HfV3O9 (Cc)
functional: r²SCAN+U
rigidity modulus: 25 GPa
Young's modulus (Y): 62 GPa

Al2SiCN2 (Cmc21)
functional: DFT-HSE06
magnetization M: 0.00 μB per atom

AlYSi2 (P-3m1), (01-12) surface plane
functional: DFT-r2SCAN
work function φ: 3.68 eV

Al7Sb2Te8 (C2)
functional: DFT-HSE06
calculated minimum direct band gap: 2.50 eV
calculated band gap in the presence of spin-orbit coupling: 2.39 eV